DFT results

formula	symmetry	case	functional	outward displacement from the bulk position normal to the vicinal surface [Å]	average bond length change relative to bulk [%]
NiAl	Pm-3m	step along [001] on the (110) surface, unreconstructed, one layer high, from the vicinal (430) surface with terraces 14.2 Å wide, lowest-energy edge termination in PBEsol at midway chemical potentials, whose least coordinated atom is Al with 8 neighbours, with 0.5 more Al atoms per period than the crystal and its terraces would have, for the Al atom with 8 neighbours within 2.98 Å	DFT (PBEsol)	-0.04	-1.0